{"formula": "trigonal Nb₃CrAl₂C₂(112̄0) slab", "sg": "P3m1", "case": "6.1 Å film", "xc": "r²SCAN", "magnetization M [μB per atom]": 0.28}
{"formula": "perovskite YVO₃", "sg": "Pnma", "xc": "r²SCAN", "magnetization M [μB per atom]": 0.40}
{"formula": "tetragonal FeSb₂O₆", "sg": "P4₂/mnm", "xc": "LDA", "magnetization M [μB per atom]": 0.46}
{"formula": "monoclinic CoPt₃Ni₂(100) slab", "sg": "C2/m", "case": "12.9 Å film", "xc": "HSE06", "magnetization M [μB per atom]": 0.94}